Computed values

triclinic MnBi2Se4 in P-1, Pb_Bi defect (7-fold site), 1-in-8 replacement; r²SCAN (remark: not the ground state); net spin magnetic moment per cell 19 μB; maximum local spin moment 4.371 μB
ZnCdGaAl3O8 in R3m, neutral F interstitial, 28-atom cell; GGA-PBE; net spin magnetic moment per cell 1 μB; maximum local spin moment 0.549 μB
MgZn3O4 in P3m1, neutral Zn vacancy (site 4 of 6), 48-atom cell; r²SCAN (remark: doubtful: the moment doesn't fit the electron count, so bands are partly filled on this k-mesh); net spin magnetic moment per cell 1.728 μB; maximum local spin moment 0.314 μB
trigonal MgCdZnTe3 in P3m1, V_Cd^{×} defect, 24 atoms per supercell; DFT-LDA (remark: doubtful); net spin magnetic moment per cell 0.203 μB; maximum local spin moment 0.037 μB